Simulation summary

Within LAK on r2SCAN geometries, a Ga atom (bonded to 4 O; 3.70 Å from the defect) at an O vacancy holding one H (charge -1; as H on metal; the missing O was bonded to 2 In and 1 Zn; nearest metals Zn at 1.7 Å, In at 1.7 Å, In at 2.3 Å, Zn at 3.2 Å and In at 3.3 Å) in amorphous InGaZnO4 of low density (5.53 g/cm³) (remark: such values missed their lab check; a learned potential made the glass; metals trap two of the electrons, and in HSE06 such forms are almost never as stable as charge +1) is found to have a ⁷¹Ga quadrupole coupling constant (C_Q) of -17.6 MHz.
Interstitial C next to interstitial O in 4H-SiC (P63mc) (in its lowest form at each charge) was studied in HSE06 hybrid DFT (remark: not checked against measurements), where its (+2/+1) defect level above the top of the valence band equals 1.12 eV, its pressure coefficient of the energy separation from the VBM up to the (+2/+1) level equals 3 meV/GPa and its pressure derivative of the (+2/+1) level depth below the conduction-band minimum equals -1 meV/GPa.
Within optB88-vdW//rev-vdW-DF2, Si(CH3)3(OH)/Ru(0001) (remark: the same calculation in rev-vdW-DF2 missed its lab check) is found to have an adsorbate binding energy (negative = attractive) of -0.98 eV and a formation energy relative to CH4(g), SiH4(g), H2O(g) and H2(g) of -1.19 eV.
polar orthorhombic (Pca21) HfO2 ((101) film at 0% biaxial strain, lowest unconstrained path found for polarization reversal in 32 formula units) was studied in HSE06 on r2SCAN+rVV10 geometries, where its computed E_gap (at the transition state) equals 6.18 eV.